Computed values

metathesis reaction TaCl₅ + BH₃ → TaHCl₄ + BH₂Cl in the gas phase; CCSD(T)//ωB97X-D3(BJ) (remark: not checked against measurements); reaction enthalpy at 298 K 22.5 kJ/mol
gas-phase reaction TaCl4(NEtMe) → TaHCl4 + MeN=CHMe; transition-state theory on ωB97M-V//PBE0-D3(BJ) (remark: not checked against measurements; the saddle lies below the separated products); log10 of the high-pressure rate constant in s⁻¹ (200 °C) -4.5; log10 of the high-pressure rate constant in s⁻¹ (300 °C) -1.5; log10 of the high-pressure rate constant in s⁻¹ (400 °C) 0.7
m-HfO₂, vacancy-silicon pair (Va_O–Si_Hf), charge +2, on the O site with 3 Hf at 2.04 to 2.14 Å and the O site with 4 Hf at 2.14 to 2.25 Å, atom: O with 1 Si at 1.70 Å and 2 Hf at 2.14 to 2.66 Å, part of the defect; HSE06 ΔSCF on r2SCAN geometries (remark: such values missed their lab check); core-level O 1s binding-energy shift (relative to the mean over O's sites in the perfect crystal) 1.21 eV
clean (100) surface of TiN, ethanethiol adsorbed, slab cell with a surface area of 1.16 nm²; transition-state theory on rev-vdW-DF2//r2SCAN+rVV10 (remark: not checked against measurements); Arrhenius activation energy of molecular desorption (250 °C) 0.65 eV; log10 of the rate constant of molecular desorption in s⁻¹ (150 °C) 8.7; log10 of the rate constant of molecular desorption in s⁻¹ (250 °C) 10.2; log10 of the rate constant of molecular desorption in s⁻¹ (350 °C) 11.2; log10 of the rate constant of molecular desorption in s⁻¹ (450 °C) 11.9